First-principles data

Mn3V2O8 (manganese vanadium oxide) [Cmce]; r2SCAN+U; calculated density: 4.24 g/cm3; energy relative to the most stable decomposition products: -18 meV/atom
LiCuSnO4 (lithium copper tin oxide) [C2/m]; r2SCAN; weight fraction released as O2 in the first step: 3.2 %
hexagonal NbB2 (10-11); r2SCAN; γ_surf: 1.81 J m-2
Hg8Cd3WTe12 [P1], (111) surface; r2SCAN+rVV10 (remark: perhaps lowered by a distortion); γ_surf: 0.25 J m-2
BaTeO3 [P2_1/m]; r2SCAN; net spin moment: 0.00 μB per atom
PrPt2In6Sn intermetallic [I4/mmm], (001) surface; RPBE; CO adsorption energy (RPBE): -0.57 eV; COOH adsorption energy (RPBE): -0.74 eV; RPBE adsorption energy difference (CO minus COOH): 0.17 eV
WC-type HfS [P-6m2]; r2SCAN; calculated density: 10.21 g/cm3; energy relative to the most stable decomposition products: -149 meV/atom; atomisation energy per atom: 6.35 eV atom⁻¹; electronic density of states at the Fermi level N(EF): 0.06 per eV per atom
AlAsO4 [P3121]; evGW0; calculated band-gap energy: 8.45 eV
Hf4C3 (hafnium carbide) [R-3m], (0001) surface; the study of adsorption in HSE06+D4 (starting from r2SCAN's structures); E_ads of CO (HSE06+D4): -3.36 eV
SrCa4O5 (strontium calcium oxide) [R-3m]; HSE06; calculated band-gap energy: 5.05 eV
Rb2PdF5 (rubidium palladium fluoride) [P4/mmm]; r2SCAN+rVV10; formation energy: -2.38 eV atom⁻¹
elpasolite-type N2H8NaAlF6; HSE06; calculated minimum direct band gap: 9.07 eV